Computed values

monoclinic hafnia in P2₁/c, #14, (S_{O}–F_{O}) defect complex, charge 0, spin 1/2, on the O site with 3 Hf at a mean 2.08 Å and the O site with 3 Hf at a mean 2.08 Å, about C1 symmetry, nucleus: Hf with 7 O at 2.05 to 2.26 Å, 3.17 Å from the atom with the most spin by PBEsol on HSE06 geometries (remark: hardly checked against measurements for such a metal; this charge is never the stable one; the orbital term is left out, and may be large; the isotropic part lacks core polarization) -> Hf-177 isotropic HFCC -10.5 MHz, ¹⁷⁷Hf anisotropic hyperfine parameter b (A∥ = a + 2b) 4.70 MHz
HfZrO₄ (HZO) in Pc, #7, (W_{Hf}–Mg_{Hf}) defect complex, polar orthorhombic phase, Hf and Zr in alternate (001) planes, charge -2, spin 1, about C1 symmetry, nucleus: Hf with 7 O at 2.05 to 2.25 Å, 3.53 Å from the atom with the most spin by DFT-HSE06 (remark: hardly checked against measurements for such a metal; the isotropic part lacks core polarization) -> Hf-177 isotropic HFCC 4.21 MHz, ¹⁷⁷Hf anisotropic hyperfine parameter b (A∥ = a + 2b) 0.27 MHz